Calculated properties

- rhombohedral Li₃Pd₂Ga₃ in R3m, #160: r²SCAN palladium 4d occupation number per atom 9.3, DOS-weighted average of E − EF over occupied Pd 4d states -3.62 eV, gallium 4s occupation number per atom 1.2, DOS-weighted average of E − EF over occupied Ga 4s states -6.71 eV, gallium 4p occupation number per atom 2.4, DOS-weighted average of E − EF over occupied Ga 4p states -3.06 eV